Compound; Space group; System; Theory; Remark; Result
C1 Hf1 N2 Zr2; Imm2; (010) surface, 9.2 Å film; DFT (LDA); -; average DOS within approximately ±0.2 eV of the Fermi level 0.207 states/eV per atom
Heusler TiCo2Mn; Fm-3m; (110) surface, 6.2 Å film; PW91; -; "average DOS within approximately ±0.2 eV of the Fermi level 0.935 states/eV per atom; spin polarisation near the Fermi level -5.55 %; largest local magnetic moment (spin contribution) 3.387 Bohr magnetons"
rhombohedral bismuth; -; (0001) surface, 15.5 Å film; r2SCAN+D4; -; average DOS within approximately ±0.2 eV of the Fermi level 0.100 states/eV per atom
Co1 Mn2 Ni1 P2; Pmn2₁; (100) surface, 5.1 Å film; DFT-PBEsol; -; "average DOS within approximately ±0.2 eV of the Fermi level 0.726 states/eV per atom; spin polarisation near the Fermi level -10.62 %; largest local magnetic moment (spin contribution) 3.189 Bohr magnetons"
Cr1 Sn2; P6₄22; -; DFT (LDA); -; "average DOS within approximately ±0.2 eV of the Fermi level 0.890 states/eV per atom; spin polarisation near the Fermi level 32.36 %; largest local magnetic moment (spin contribution) 2.263 Bohr magnetons"
C4 Nb1 W3; Imm2; (100) surface, 5.9 Å film; DFT-PBE; -; average DOS within approximately ±0.2 eV of the Fermi level 0.604 states/eV per atom
Al4 Hg1 Ni1; R-3m; (11-20) surface, 6.2 Å film; DFT-PBEsol; -; average DOS within approximately ±0.2 eV of the Fermi level 0.466 states/eV per atom
Ir1 Si2 Ti1; Pmc2₁; -; DFT-PBE; -; average DOS within approximately ±0.2 eV of the Fermi level 0.625 states/eV per atom
Al2 P3 Sc1; P-6m2; (11-20) surface, 7.3 Å film; DFT-PBE; -; average DOS within approximately ±0.2 eV of the Fermi level 0.265 states/eV per atom
nickel(II) telluride; -; thin film exposing the (11-20) face, about 8 Å thick, with S for the outermost Te; DFT-PBE; -; average DOS within approximately ±0.2 eV of the Fermi level 0.685 states/eV per atom
S1 Sn1 Te1; P3m1; 2D slab, 5 layers; DFT-r2SCAN; -; average DOS within approximately ±0.2 eV of the Fermi level 0.235 states/eV per atom
molybdenum; -; thin film exposing the (111) face, about 8 Å thick, with Fe for the outermost Mo; vdW-DF2; -; "average DOS within approximately ±0.2 eV of the Fermi level 0.775 states/eV per atom; spin polarisation near the Fermi level -12.41 %; largest local magnetic moment (spin contribution) 2.438 Bohr magnetons"
CaBi2; Cmcm; -; PBEsol+D3(BJ); doubtful; average DOS within approximately ±0.2 eV of the Fermi level 0.397 states/eV per atom
TiNbRu2; Fm-3m; (110) surface, 8.7 Å film; DFT (LDA); -; average DOS within approximately ±0.2 eV of the Fermi level 0.728 states/eV per atom
Mg2PtAg; P4/mmm; -; DFT-PBE; -; "average DOS within approximately ±0.2 eV of the Fermi level 0.359 states/eV per atom; avg. Fermi velocity vF 7.764 10⁵ m/s"
delta-Ni2Al3; P-3m1; -; DFT-PBEsol; -; average DOS within approximately ±0.2 eV of the Fermi level 0.271 states/eV per atom
distrontium cuprate; Immm; (010) surface, 4.0 Å film; DFT-PBEsol; -; average DOS within approximately ±0.2 eV of the Fermi level 0.709 states/eV per atom
InGaAsSb; R3m; -; DFT (LDA); -; average DOS within approximately ±0.2 eV of the Fermi level 0.108 states/eV per atom
L10 NiFe; -; (110) surface, 8.9 Å film; DFT-PBEsol; -; "average DOS within approximately ±0.2 eV of the Fermi level 0.857 states/eV per atom; largest local magnetic moment (spin contribution) 2.974 Bohr magnetons"
monteponite (cadmium oxide); -; (001) surface, 12.0 Å film; optB86b-vdW; -; average DOS within approximately ±0.2 eV of the Fermi level 0.061 states/eV per atom
ordered NiSi₀.₅Ge₀.₅; Pmc2₁; (010) surface, 11.5 Å film; DFT-r2SCAN; -; average DOS within approximately ±0.2 eV of the Fermi level 0.476 states/eV per atom
TaNbC2; P4/mmm; (110) surface, 4.4 Å film; DFT-PBEsol; -; average DOS within approximately ±0.2 eV of the Fermi level 0.356 states/eV per atom
WGeSi; I4mm; (100) surface, 8.1 Å film; DFT-PBE; -; average DOS within approximately ±0.2 eV of the Fermi level 0.542 states/eV per atom
Ag2 Ga1 Li1; Fm-3m; (110) surface, 4.5 Å film; DFT-PBE; doubtful; average DOS within approximately ±0.2 eV of the Fermi level 0.380 states/eV per atom
ordered PtGe₀.₅Si₀.₅; P2₁/m; (010) surface, 3.7 Å film; RPBE; -; average DOS within approximately ±0.2 eV of the Fermi level 0.623 states/eV per atom
Zintl phase NaIn; -; (001) surface, 9.3 Å film; DFT (LDA); -; average DOS within approximately ±0.2 eV of the Fermi level 0.542 states/eV per atom
ordered Sn₀.₅Ge₀.₅; F-43m; -; DFT-r2SCAN; doubtful; average DOS within approximately ±0.2 eV of the Fermi level 0.026 states/eV per atom
ordered MnSe₀.₇₅Te₀.₂₅; Amm2; 2D slab, 1 layer; DFT (LDA); -; "average DOS within approximately ±0.2 eV of the Fermi level 0.515 states/eV per atom; spin polarisation near the Fermi level 47.01 %; largest local magnetic moment (spin contribution) 1.705 Bohr magnetons"
CdI2-type platinum diselenide; -; 2D slab, 3 layers; DFT (LDA); doubtful; average DOS within approximately ±0.2 eV of the Fermi level 0.186 states/eV per atom
ordered Sr₀.₅Ca₀.₅Mg₂; P6₃mc; (10-10) surface, 11.0 Å film; DFT-r2SCAN; -; average DOS within approximately ±0.2 eV of the Fermi level 0.807 states/eV per atom
In2NP; P3m1; -; DFT-r2SCAN; -; average DOS within approximately ±0.2 eV of the Fermi level 0.092 states/eV per atom
barium disilicide; P6/mmm; -; DFT-PBEsol; -; average DOS within approximately ±0.2 eV of the Fermi level 0.580 states/eV per atom